Computed values

crystal	symmetry	method	Drude plasma frequency [eV]
B6Th	Pm-3m	r2SCAN, from the optical spectrum	6.57